Calculated properties

When Na+In co-substituted rocksalt ZnO (cation-site fractions: 8.33% Na, 8.33% In) (stress-free, Zn40Na4In4O48 SQS supercell, one configuration) is calculated with r2SCAN+rVV10 (remark: not checked against measurements), the lattice constant a is 4.307 angstrom.
We ran optB88-vdW//rev-vdW-DF2 on atomic I adsorbed on Ru(0001) precovered with 2.9 tmm per nm² (1.02 nm² cell, tmm: trimethylenemethane) (remark: the same calculation in rev-vdW-DF2 missed its lab check on clean surfaces) and found that its ΔE_ads (negative for stable adsorption) is -3.03 eV and its change in adsorption energy relative to the clean surface (positive = weaker binding) is 0.58 eV.
When a Zn atom (bonded to 4 O; 2.80 Å from the defect) at an O vacancy holding two H (charge +2; as one H on metal and a hydroxyl; the missing O was bonded to 1 In, 2 Ga and 1 Zn; nearest metals Ga at 1.8 Å, Ga at 2.3 Å, In at 2.4 Å, Zn at 2.8 Å and Ga at 3.4 Å) in amorphous In-Ga-Zn oxide (In:Ga:Zn = 2:3:1) is calculated with LAK on r2SCAN geometries (remark: such values missed their lab check; a learned potential made the glass), the C_Q (e²qQ/h) of ⁶⁷Zn is 37.9 MHz.
We ran LAK on r2SCAN geometries on an O atom (bonded to 1 In and 2 Ga at 1.87 to 2.09 Å) in amorphous multicomponent oxide with In, Ga and Zn cations in a mole ratio of 1:3:2 (defect-free, melt-quenched sample 8) (remark: such values missed their lab check; a learned potential made the glass) and found that its ¹⁷O NMR quadrupolar coupling parameter C_Q is 5.51 MHz.
When a C atom (bonded to 2 H and 2 C) of intact adsorbed (3-aminopropyl)triethoxysilane on amorphous Al2O3 with 7.2 OH per nm² (coverage 0.45 per nm²) is calculated with HSE06 ΔSCF on r2SCAN+rVV10 geometries (remark: its lab check passed, but had no case like this; one small patch, and a learned potential made the glass; the surface is metastable, as it has a lower form), the C 1s core-level binding energy (CLBE, from the surface's pre-adsorption vacuum level, aligned to one measured peak) is 290.31 eV.
We ran PBEsol on HSE06 geometries on a complex of yttrium on the zirconium site and lanthanum on the zirconium site in ZrHfO4 (Pc, monoclinic) (polar orthorhombic phase, Hf and Zr in alternate (001) planes, charge -1, spin 1/2, about C1 symmetry, nucleus: Y with 8 O at 2.14 to 2.92 Å, part of the defect, 2.23 Å from the atom with the most spin) (remark: this charge is never the stable one) and found that its ∫(ρ↑ − ρ↓) dV over the atom's Voronoi cell is -0.004 electrons.
When an In atom (bonded to 6 O; 3.21 Å from the defect) at interstitial H (charge -1; as H on metal; nearest metals Zn at 1.6 Å, Zn at 1.7 Å, Zn at 2.8 Å, Zn at 2.8 Å and Ga at 3.0 Å) in amorphous multicomponent oxide with In, Ga and Zn cations in a mole ratio of 2:1:3 is calculated with r²SCAN (remark: such values missed their lab check, which had only other elements; a learned potential made the glass; usually not the lowest form at this charge), the QCC C_Q for In-115 is 151 MHz and the electric field gradient asymmetry parameter is 0.35.
When N on P's site next to interstitial H in zinc-blende InP (F-43m) (charge 0, C3v symmetry, local vibrational mode: the highest of 4, mainly a stretch of N-H) is calculated with r²SCAN, the v = 0 → 1 transition wavenumber in this mode's one-dimensional anharmonic potential is 2769 cm-1, the anharmonic wavenumber of the first overtone is 5205 cm-1, the anharmonic fundamental frequency with H replaced by D is 2083 cm-1, the anharmonic H/D frequency ratio is 1.330 and the anharmonic frequency shift relative to the harmonic value is -9.3 %.